Calculated properties

Q: What does r2SCAN+rVV10 give for Tl₂NaRbBr₄ (space group P2/m, monoclinic)?
A: The electron density-of-states effective mass is 0.92 mₑ, the conduction band effective density of states Nc at 300 K is 2.2e+19 per cm³, the CB1–CB2 separation is 0.50 eV, the mh is 1.4 mₑ, the m*_DOS,h is 1.5 mₑ and the effective density of states in the valence band at 300 K is 4.5e+19 per cm³.

Q: What does r2SCAN+U give for MnMgF₄ (space group Cm, monoclinic)?
A: The computed bandgap energy is 4.7 eV.

Task: estimate the DFT-r2SCAN result for AlAgMg (space group Amm2, orthorhombic).
Answer: cell volume per atom 18 A^3/atom

Q: What does r2SCAN+rVV10 give for the 119Sn Mössbauer spectrum of ZrSnSe2 (space group R-3m)?
A: The Sn IS vs. CaSnO₃ or SnO₂ is 3.19 mm/s, the nuclear quadrupole splitting of Sn is -1.15 mm/s, the electric field gradient Vzz at Sn is 13.9 ×10²¹ V/m² and the ηQ(Sn) is 0.00.

Task: estimate the r2SCAN+U result for Mn3FeNb8O24 (space group P2).
Answer: m*h,a 34 mₑ

Q: What does DFT-r2SCAN give for bytízite (Cu₃SbSe₃)?
A: The 3d-projected electron count per Cu site in the occupied bands is 9.8, the occupied Cu 3d band centre relative to the VBM is -2.26 eV, the 5s-projected electron count per Sb site in the occupied bands is 1.8, the occupied Sb 5s band centre relative to the VBM is -9.19 eV, the 5p-projected electron count per Sb site in the occupied bands is 2.7 and the 4p-projected electron count per Se site in the occupied bands is 4.7.

Task: estimate the r2SCAN+rVV10 result for Nb₂K₃AsSe₁₁ (space group Cc, monoclinic).
Answer: effective mass of electrons at an angle of 9° to [101̄] 0.70 mₑ, effective mass of electrons at an angle of 14° to [101] 3.0 mₑ and electron effective mass me* along the b direction 5.9 mₑ

Q: What does DFT-r2SCAN give for CoCeLi₂H₈ (space group P3̄m1, trigonal)?
A: The electric field gradient Vzz at Li is 0.033 ×10²¹ V/m², the ηQ(Li) is 0.00, the Li quadrupolar coupling magnitude is 0.032 MHz, the frequency of the uppermost Li NQR line is 0.016 MHz, the electric field gradient Vzz at Co is 2.14 ×10²¹ V/m² and the ηQ(Co) is 0.00.